- hydroxyl-terminated wurtzite ZnO(0001) with bridging OH at a surface density of 5.6 nm⁻², Zn atom (in C2H5OZn; bonded to O, and to 2 O of the surface) of the adsorbed product of the step O-ZnEt* + H2O2 → O-Zn(OEt)* + H2O (earlier: ZnEt2 binds at O-H and loses Et as C2H6), at a coverage of 0.92/nm²: r²SCAN on r²SCAN+rVV10 geometries (remark: the slab has an unscreened polarization field; the product may have lower forms) ground-state q<sub>Bader</sub>(Zn) 1.21 e, final-state partial charge on Zn from Bader analysis, including the charge of the core hole 1.79 e, ΔN<sub>Bader</sub> of the adsorbate (core-hole state minus ground state, overestimates charge transfer) 0.34